DFT results

When LiInTe2 (I-42d) is measured, the band gap is 1.46 eV (chalcopyrite). MS2 predicts that chalcopyrite LiInTe₂ [I4̄2d, no. 122] has a calculated smallest direct gap of 1.770 eV. DFT-PBE gives LaYAl₂O₆ [P4/mmm, no. 123] (pressure: 5 GPa) a calculated smallest direct gap of 3.591 eV. mBJ gives Mg2HfSiO6 [R3] a calculated smallest direct gap of 6.973 eV. HSE06@PBE gives PbGeSi4N8 [Pm] a calculated smallest direct gap of 2.864 eV.